Simulation summary

At the GGA-PBEsol level, Y at the Σ9 symmetric tilt boundary with GB plane (114) and tilt axis [1-10] in bcc Mo (solute concentration at the boundary of 1 atom/0.84 nm²) (remark: the same calculation in r2SCAN missed its lab check) shows a min E_seg vs. substitutional solute in bulk Mo (E_seg < 0: segregation favored) of -2.44 eV.